Q: What does r²SCAN shifted to the HSE06 gap give for GdBi2O4I (P4/mmm)?
A: The refractive index at long wavelengths is 2.43, the electronic permittivity is 5.90, the refractive index at 589 nm is 2.58, the birefringence at long wavelengths is 0.106, the birefringence at 589 nm is 0.139 and the onset of direct absorption at 1 per μm is 2.63 eV.

Task: estimate the r2SCAN result for Y3Ru2Ag (P4/mmm).
Answer: shear modulus 41.0 GPa, Young's modulus 107 GPa, Poisson ratio 0.31, density 7.60 g/cm³, hydrostatic bulk modulus 92.3 GPa and universal anisotropy index 0.41

Q: What does r2SCAN give for alpha-LaS2 (P21/c)?
A: The elastic constant (C46) is 2.8 GPa.

Q: What does r2SCAN give for ScAl2F9 (P-3m1)?
A: The hole mass (in the ab plane) is 3.3 m_e and the hole mass (along c) is 3.7 m_e.

Q: What does r2SCAN give for IrPt2Zn8 (Immm)?
A: The permittivity at 633 nm (ε1) is -3.8 and the permittivity at 633 nm (ε2) is 18.

Task: estimate the r2SCAN result for CaRhGa3 (I4mm).
Answer: states at the Fermi level 0.51 per eV per atom

Task: estimate the r2SCAN result for Mn4Co3Pt (Pmmm).
Answer: site moments (Pt) 0.37 μB

Task: estimate the r2SCAN result for IrSe2 (Pnma).
Answer: shear modulus 51.8 GPa, Young's modulus 132 GPa, Poisson ratio 0.28, density 9.75 g/cm³, hydrostatic bulk modulus 88.5 GPa and universal anisotropy index 0.71

Task: estimate the r2SCAN result for Na3PuS4 (P2/c).
Answer: electron mass (at 19° from the normal to the ab plane) 1.8 m_e, electron mass (along b) 7.1 m_e and electron mass (at 19° from a) 8.9 m_e

Task: estimate the r2SCAN result for K5InMo4O16 (C2/c).
Answer: distance to the next valence band 0.00 eV

Task: estimate the r²SCAN+rVV10 result for Cs2KZrCl6 (Fm-3m).
Answer: energy above hull 42 meV/atom, cohesive energy 3.91 eV/atom and density 3.11 g/cm³

Task: estimate the r2SCAN result for Mg2Pt3Al2 (R-3m).
Answer: permittivity at 633 nm (ε1) -5.2 and permittivity at 633 nm (ε2) 25

Task: estimate the r²SCAN+rVV10 result for C9H10HoNO9 (P-1) (remark: 4f levels left out).
Answer: gap slope with pressure -85.7 meV/GPa, theoretical gap slope with log volume 1.53 eV, theoretical least direct gap slope with log volume 1.26 eV and hydrostatic bulk modulus 17.9 GPa

Task: estimate the r²SCAN+U result for MnTiV2O6 (P1).
Answer: elastic constant (C24) -3.9 GPa, elastic constant (C25) -2.5 GPa, elastic constant (C26) -1.1 GPa, elastic constant (C34) -7.2 GPa, elastic constant (C35) 1.8 GPa and elastic constant (C36) -0.6 GPa

Task: estimate the HSE06 result for RbGdBeTe3 (Cmcm).
Answer: theoretical least direct gap 2.11 eV and theoretical band gap with spin-orbit coupling 1.77 eV

Task: estimate the r2SCAN result for YPtAu (Cmcm).
Answer: mean Bader basin volume (Y) 14.3 Å³, mean Bader basin volume (Pt) 24.2 Å³ and mean Bader basin volume (Au) 23.8 Å³

Task: estimate the HSE06 result for La2VN3 (Immm).
Answer: sizes of the largest moments within atomic spheres (V) 0.86 μB and sizes of the largest moments within atomic spheres (N) 0.14 μB

Q: What does r2SCAN give for Ni3CoSe2S2 (Cmm2)?
A: The states at the Fermi level is 0.60 per eV per atom.

Q: What does r²SCAN+U give for Ba2CrF6 (P21/c)?
A: The volume is 18 Å³ per atom.

Q: What does r2SCAN give for BaAuGa2Si (Imm2)?
A: The unscreened plasma energy of free electrons is 4.55 eV, the least unscreened plasma energy over polarisations is 3.53 eV, the lowest plasmon is 12.32 eV, the sunlight absorbed by an opaque piece is 42 %, the daylight through a 10 nm film is 20 % and the width of hyperbolic range is 0.00 eV.

Q: What does r2SCAN give for Ba3Ir2Si4 (C2/m)?
A: The colour CIELAB (L*) is 67, the colour CIELAB (a*) is 1, the colour CIELAB (b*) is 3 and the colour CIELAB (C*) is 3.

Q: What does r²SCAN+U give for Tl2Ra2Cu2HgO8 (I4mm)?
A: The sizes of spin moments (with spin-orbit coupling, Cu) is 0.59 μB.

Q: What does r2SCAN give for MgRhSi2 (Cmcm)?
A: The field gradient Vzz (Si) is 3.29 ×10²¹ V/m² and the field gradient's asymmetry (Si) is 0.33.

Task: estimate the r2SCAN result for ScAlTeO6 (P-31c).
Answer: volume 11 Å³ per atom

Task: estimate the r2SCAN result for ZrPt9Sn2 (P4/mmm).
Answer: reflectance (450 nm) 60 %, reflectance (550 nm) 61 %, reflectance (633 nm) 60 % and reflectance (650 nm) 58 %

Q: What does r2SCAN give for La4Pd2Ga5 (P2/m)?
A: The elastic constant (C11) is 93.7 GPa, the elastic constant (C12) is 54.2 GPa, the elastic constant (C13) is 49.8 GPa, the elastic constant (C22) is 70.2 GPa, the elastic constant (C23) is 55.1 GPa and the elastic constant (C33) is 99.0 GPa.

Task: estimate the r2SCAN result for K2Mn3S4 (P2/c).
Answer: electrons per atom (filled shells, K 3p) 6.0, band centre from the valence band top (filled shells, K 3p) -14.02 eV, electrons per atom (filled shells, Mn 3d) 5.4, band centre from the valence band top (filled shells, Mn 3d) -2.52 eV, electrons per atom (filled shells, S 3p) 5.1 and band centre from the valence band top (filled shells, S 3p) -2.83 eV

Task: estimate the r2SCAN result for Ag2HgGeS4 (Pc).
Answer: bulk modulus 57 GPa

Q: What does r2SCAN give for Ca2TaPt4Ga3 (P-4m2)?
A: The states at the Fermi level is 0.49 per eV per atom.

Task: estimate the r²SCAN+rVV10 result for RbKAu2Te2 (P-3m1).
Answer: quadrupole coupling size (K) 0.433 MHz, highest NQR line (K) 0.217 MHz, field gradient Vzz (Te) -40.4 ×10²¹ V/m² and field gradient's asymmetry (Te) 0.00

Q: What does r2SCAN give for CaMnIrP2 (I-4m2)?
A: The states at the Fermi level is 0.30 per eV per atom.

Task: estimate the r2SCAN result for Sc12Cr5C15 (P-62m).
Answer: states at the Fermi level per eV per atom of its element (Sc 3d) 0.30, states at the Fermi level per eV per atom of its element (Cr 3d) 0.44 and states at the Fermi level per eV per atom of its element (C 2p) 0.11